Calculated properties

CoVSe₄ (Cm, No. 8) by r²SCAN+rVV10 → field gradient Vzz (Co) 1.07 ×10²¹ V/m², field gradient's asymmetry (Co) 0.54, quadrupole coupling size (Co) 10.9 MHz, highest NQR line (Co) 2.26 MHz, field gradient Vzz (V) -4.57 ×10²¹ V/m², field gradient's asymmetry (V) 0.73
Na₄ZnMnO₆ (C2, No. 5) by r²SCAN+U → energy of formation -1.60 eV/atom
MgRuBi (I4/mmm, No. 139) by r²SCAN → plasma frequency 2.69 eV, rms Fermi velocity 3.48 ×10⁵ m/s, resistivity times mean free path 26.1 ×10⁻¹⁶ Ω m², lowest plasma frequency 2.28 eV, highest plasma frequency 2.88 eV, resistivity times mean free path along best axis 22.8 ×10⁻¹⁶ Ω m²
Ca₂UPuN₄ (P2/m, No. 10) by r²SCAN → plasma frequency 0.91 eV, rms Fermi velocity 1.60 ×10⁵ m/s, resistivity times mean free path 108 ×10⁻¹⁶ Ω m², lowest plasma frequency 0.85 eV, highest plasma frequency 0.95 eV, resistivity times mean free path along best axis 77.9 ×10⁻¹⁶ Ω m²